Computed values

According to LDA+U, C6H8Cl2N2Ni in #13 (6 GPa) has a calculated band gap of 2.42 eV. At the HSE06 level, rhombohedral aluminium carbide (under +1.12% shear between [0001] and [11-20]) shows a calculated band gap of 2.15 eV. In experiments on unstrained Al4C3 (R-3m), the band gap is 2.0 eV (approximate value). At the PBEsol level, Ga4NP2As in #6 shows a calculated band gap of 0.00 eV. According to OFR2, Cs2CdF4 in I4/mmm has a calculated band gap of 4.11 eV.